{"compound": "initially bare ZrN(100), after adsorbing 7.2 Br per nm²", "system": "removal of one surface atom as ZrBr(g), 0.84 nm² cell", "method": "rev-vdW-DF2//r2SCAN+rVV10", "remark": "not checked against measurements; an upper bound", "removal energy at the easiest site found, with any ligands taken from the surface [eV]": 8.34}
{"compound": "SiMe4 adsorbed on Si(100)-(2×1), with one NH2 and one H on each dimer, and every NH2 on the same side of the row", "system": "molecular adsorption, coverage 0.85 nm⁻²", "method": "ωB97M-V//r2SCAN+rVV10", "remark": "not checked against measurements", "electronic adsorption energy ΔE_ads, exothermic negative [eV]": -0.42}
{"compound": "bare 4H-SiC(11-20)", "system": "C atom (in CH3In; bonded to 3 H and In) of reacted InMe3 (split into CH3In (on C and Si), CH3 (on Si) and CH3 (on C)), θ = 0.93 nm⁻²", "method": "r2SCAN ΔSCF on r2SCAN+rVV10 geometries", "remark": "its lab check passed, but had no case like this; other products may be lower", "EB(C 1s) (adsorbate-free surface E_vac = 0, calibrated to one experimental line) [eV]": 288.83, "ΔEB(C 1s) relative to the substrate line [eV]": 1.02, "initial-state component of the C 1s binding energy shift with respect to the substrate line [eV]": 0.08, "ΔBE_final(C 1s) vs. substrate peak [eV]": 0.94}
{"compound": "interstitial Si near the interface of Si4O5N2 on Si(001)", "system": "4.4 Å into the amorphous Si4O5N2 from interface 1, bonded to 1 N + 1 O at charge +2, bonded to 1 H + 1 N + 1 O + 1 Si at charge 0, Fermi level at the VBM of Si, against Si", "method": "r²SCAN", "remark": "one site in one model; not checked against measurements", "E_f (q = +2) [eV]": 3.99, "E_f (q = +1) [eV]": 3.32}
{"compound": "wurtzite GaN", "system": "complex of an aluminum dopant on a gallium site and a lithium dopant on a gallium site, defect charge -1, electron spin 1/2, point symmetry ~C1", "method": "DD-PBE0 on HSE06 geometries", "total spin-up minus spin-down population of the Al atoms [electrons]": 0.00, "total spin-up minus spin-down population of the Ga atoms [electrons]": -0.01, "total spin-up minus spin-down population of the Li atoms [electrons]": 0.02, "total spin-up minus spin-down population of the N atoms [electrons]": 1.00}
{"compound": "monoclinic HfO2", "system": "complex of an indium dopant on a hafnium site and a copper interstitial defect, lowest formation energy configuration for each q", "method": "r²SCAN", "remark": "not checked against measurements", "algebraically smallest eigenvalue of Pij, the elastic dipole tensor, in the +2 charge state with EF at the valence-band edge (positive if the crystal expands) [eV]": 7.0, "middle eigenvalue of the elastic dipole tensor, charge state +2, EF at the valence band maximum (positive for lattice expansion) [eV]": 12.1, "P1 in the +2 charge state for EF = Ev (elastic dipole principal values ordered P1 ≥ P2 ≥ P3, positive for dilatation of the crystal) [eV]": 15.7}
{"compound": "alpha-quartz SiO2", "system": "complex of a germanium dopant on a silicon site and the silicon vacancy, lowest formation energy configuration for each q", "method": "r²SCAN", "remark": "depends on the cell's size; the supercell may bias an open shell's anisotropy; not checked against measurements", "sensitivity of the defect formation energy to biaxial tensile strain in the (001) plane, charge state -1, electron chemical potential at the VBM [meV/%]": 138, "strain derivative of the defect formation energy for uniaxial stress along [100] (tensile strain positive), charge state -1, EF at the VBM, minimum over defect orientations [meV/%]": -53, "formation energy change per unit tensile strain under [100] uniaxial stress, highest value over orientations, q = -1, EF at the valence band maximum [meV/%]": 249}
{"compound": "monoclinic ZrO2", "space_group": "P2_1/c, no. 14", "system": "complex of an aluminum dopant on a zirconium site and a silicon dopant on a zirconium site, charge -1, C1 symmetry, local vibrational mode: the highest of 3", "method": "RPBE at r2SCAN's lattice", "remark": "its lab check passed, but had no case like this", "harmonic vibrational frequency (72-site supercell, single k-point) [cm-1]": 867}
{"compound": "TiC", "space_group": "Fm-3m, no. 225", "system": "helium interstitial defect, He displaces one C atom and takes its lattice site, in equilibrium with He at 1 bar, neglecting compound formation", "method": "PBEsol on rescaled r2SCAN geometries", "remark": "not checked against measurements", "log₁₀ ceq (dissolved He atoms per host atom, T = 100 °C)": -66.3, "log₁₀ ceq (dissolved He atoms per host atom, T = 400 °C)": -38.9, "log₁₀ ceq (dissolved He atoms per host atom, T = 800 °C)": -26.2}
{"compound": "(111) BaTiO3/BaSnO3 perovskite SL", "system": "alternating 2 and 2 cation layers, zero stress, space group R-3m, pseudocubic axes with a ≤ b ≤ c", "method": "r2SCAN+rVV10", "remark": "not checked against measurements; its symmetry isn't settled", "lattice parameter a [Å]": 4.052, "unit cell parameter b [Å]": 4.052, "length of lattice vector c [Å]": 4.052, "volume per formula unit [Å3]": 66.52, "mean octahedron–anion–octahedron bond angle [degrees]": 179.9}
{"compound": "amorphous Ga-Zn-O with Ga:Zn = 5:1", "system": "Ga atom (bonded to 4 O; 3.17 Å from the defect) at an O vacancy holding two H (charge +2; as one H on metal and a hydroxyl; the missing O was bonded to 3 Ga; nearest metals Ga at 1.9 Å, Ga at 2.0 Å, Ga at 2.1 Å, Zn at 3.0 Å and Ga at 3.1 Å)", "method": "HSE06 on r2SCAN geometries", "remark": "such values missed their lab check; a learned potential made the glass", "⁷¹Ga C_Q [MHz]": -8.3}
{"compound": "IrSi", "space_group": "Pnma, no. 62", "system": "vacancy-mediated migration of nickel, Si-site species + V_Si pair, cell setting with b < a < c", "method": "optB86b-vdW on r2SCAN geometries", "remark": "not checked against measurements", "vacancy–solute binding energy, positive for attraction [eV]": 0.25}
{"compound": "aqueous cleavage of the Si-H bond of SiF3-H by HF with H3O⁺", "system": "microsolvated by 3 additional H2O, c(preassociated etchant) = 1 mol/L, associative path", "method": "LC-ωPBE-D3(BJ)/SMD//B3LYP-D4", "remark": "this method missed its lab check", "complexation free energy at 25 °C (reactant complex minus separated reactants) [kJ mol⁻¹]": 31.9, "Gibbs energy of the first transition state relative to the separated reactants (Si-F forms, Si-O forms and H transfer, 25 °C) [kJ/mol]": 64.9, "ΔGIM relative to the sum of the isolated reactants (adduct intermediate, T = 25 °C) [kJ mol⁻¹]": 56.4, "free energy of the second transition state (Si–H bond breaking and hydrogen transfer) with respect to the isolated reactants at 25 °C [kJ mol⁻¹]": 76.5, "Gibbs free energy change from the separated reactants to the product complex at 25 °C [kJ mol⁻¹]": -48.6}
{"compound": "amorphous InGaZnO4 with 6.9 OH groups/nm²", "system": "Hf atom (in C6H17HfN2O; bonded to O and 2 N, and to 3 O of the surface) of the adsorbed product of the step O-Hf(NEtMe)3* + H2O → O-Hf(NEtMe)2(OH)* + HNEtMe (earlier: Hf(NEtMe)4 binds at O-H and loses NEtMe as HNEtMe), θ = 0.86 nm⁻²", "method": "PBEsol ΔSCF on r2SCAN+rVV10 geometries", "remark": "not checked against measurements; one small patch, and a learned potential made the glass; the surface is metastable, as it has a lower form; the product may have lower forms; less sure for a transition metal in a compound", "Hf 4f7/2 binding energy shift relative to Hf bonded to 4 N in gas-phase Hf(NEtMe)4 [eV]": 0.24}
{"compound": "C_O point defect close to the interface of amorphous Al2O3 on amorphous In3GaZn2O8", "system": "distance from interface 1 into the amorphous Al2O3: 0.3 Å", "method": "HSE06", "remark": "one site in one model; shallow levels aren't counted; includes a wider rearrangement of the stack", "most stable charge state over the full EF range of the a-In3GaZn2O8 bandgap [e]": 6}
{"compound": "reaction MoH2Cp2* → MoH2(cyclo[CCHCHCHCH])(Cp)* + H* on Mo(110) precovered with 10.3 CO per nm²", "system": "slab cell with a surface area of 1.75 nm²", "method": "rev-vdW-DF2", "remark": "the barrier may be far too high, as the path may not begin at the reactant's lowest pose", "carbon-hydrogen distance in the activated complex (bond being broken) [Å]": 1.44, "abs(ν_imag) at the TS, rigid slab [cm-1]": 928, "net QTAIM charge on the adsorbate in the transition state [e]": -0.29, "zero-point vibrational energy correction to the forward reaction barrier [eV]": -0.15}
{"compound": "amorphous multicomponent oxide with In, Ga and Zn cations in a mole ratio of 10:1:1", "system": "O atom (bonded to 3 In and 1 Zn; 2.60 Å from the defect) at interstitial H (charge +1; as a hydroxyl; nearest metals In at 2.7 Å, In at 2.7 Å, In at 2.9 Å, Zn at 3.1 Å and In at 3.1 Å)", "method": "r²SCAN", "remark": "such values missed their lab check; a learned potential made the glass; the sign means little, as η is near 1", "C_Q (e²qQ/h) of ¹⁷O [MHz]": -2.04, "quadrupolar asymmetry parameter ηQ": 0.99}
{"compound": "Pd", "space_group": "Fm-3m", "system": "in tension along [111], other stresses relaxed", "method": "r²SCAN", "remark": "a lower, probably false magnetic state was set aside; past the first instability in r2SCAN", "true tensile stress at 22.5% strain [GPa]": 22.2, "true tensile stress at 25% strain [GPa]": 22.6, "true tensile stress at 27.5% strain [GPa]": 22.7, "true tensile stress at 30% strain [GPa]": 22.6, "true tensile stress at 32.5% strain [GPa]": 22.4, "true tensile stress at 35% strain [GPa]": 21.9}
{"compound": "BN", "space_group": "F-43m, no. 216", "system": "bismuth dopant on a boron site", "method": "DD-RSH-CAM", "max. stable charge state q [e]": 2, "lowest stable charge state q [e]": 0.00}
{"compound": "wurtzite AlN", "system": "complex of a beryllium dopant on an aluminum site and a scandium dopant on an aluminum site, charge +1, spin 1, about C1 symmetry, nucleus: Al with 4 N at 1.86 to 1.89 Å, 1.89 Å from the atom with the most spin", "method": "HSE06", "²⁷Al nuclear quadrupole coupling constant (NQCC) [MHz]": 3.51, "electric field gradient asymmetry parameter": 0.21, "net spin within the atom's Voronoi cell [electrons]": -0.001, "s-projected spin magnetization within the atom's PAW sphere [electrons]": -0.003, "PAW-sphere p spin population of the atom [electrons]": -0.005, "integrated d spin density inside the atomic PAW sphere [electrons]": 0.004}
{"compound": "corundum (Al2O3)", "system": "complex of a germanium dopant on an aluminum site and a zirconium dopant on an aluminum site, charge -1, spin 1/2, about C3 symmetry, nucleus: O with 3 Al at 1.82 to 1.92 Å and 1 Ge at 2.00 Å, 2.0 Å from the atom with the most spin, mean of 3 alike", "method": "r2SCAN on HSE06 geometries", "remark": "in a test radical the isotropic part was over 25% off the all-electron value", "isotropic part of the ¹⁷O hyperfine tensor [MHz]": -55.0, "¹⁷O dipolar hyperfine coupling T (A∥ = a_iso + 2T) [MHz]": -11.1}
{"compound": "amorphous In-Ga-Zn oxide (In:Ga:Zn = 2:3:1)", "system": "O atom (bonded to 1 In, 2 Ga and 1 Zn; 3.01 Å from the defect) at an O vacancy (charge 0; the missing O was bonded to 2 In and 1 Ga; nearest metals Ga at 1.5 Å, In at 1.7 Å, In at 2.5 Å, Ga at 2.8 Å and Zn at 3.1 Å)", "method": "r²SCAN", "remark": "not checked against measurements; a learned potential made the glass; with the core hole its sign may differ", "initial-state chemical shift of the O 1s binding energy from its mean in the defect-free film [eV]": 0.96, "initial-state O 1s core-level binding energy shift relative to the same atom in the defect-free structure [eV]": -0.09}
{"compound": "TiN(111), with a full layer of NH in the places of the next N", "system": "Br atom (no bond to the surface; accepting 3 H bonds from N) of reacted HBr (split into Br (with no bond to the surface) and H (on N)), coverage 1.08 per nm²", "method": "r2SCAN+rVV10", "remark": "an idealized termination; other products may be lower", "closest H···acceptor contact distance in hydrogen bonds received from N–H groups [Å]": 2.25, "height relative to the topmost heavy atom of the surface before adsorption [Å]": 2.8}
{"compound": "silicon dangling bond back-bonded to three N atoms with an Br atom added, near the interface of Si3N4 on the polar faces of GaN", "system": "N-face (000-1) GaN/a-Si3N4 interface 2, 1.0 Å into the Si3N4", "method": "r²SCAN", "remark": "one site in one model; shallow levels aren't counted; a lower structure may be missing; the defect moves or rebonds away from this site", "lowest-energy charge state with the Fermi level at the GaN valence band edge [e]": 1, "stable charge q at the GaN conduction-band edge Fermi level position [e]": 0.00}